Computed values

PBEsol on HSE06 geometries run on w-AlN, nearest-neighbor C_N–S_N pair, charge +1, spin 1/2, about Cs symmetry, nucleus: Al with 3 N at 1.85 to 1.86 Å and 1 S at 2.21 Å, 3.15 Å from the atom with the most spin finished: ²⁷Al quadrupolar coupling constant = 12.0 MHz, spin-up minus spin-down electron count in the atom's Voronoi cell = 0.001 electrons
PBEsol on HSE06 geometries run on corundum (Al2O3), nearest-neighbor Zr_Al–Zr_Al pair, charge -1, spin 1/2, about Ci symmetry, nucleus: Al with 6 O at 1.85 to 2.00 Å, 2.91 Å from the atom with the most spin, mean of 2 alike finished: ²⁷Al quadrupolar coupling constant = 2.53 MHz, spin-up minus spin-down electron count in the atom's Voronoi cell = 0.003 electrons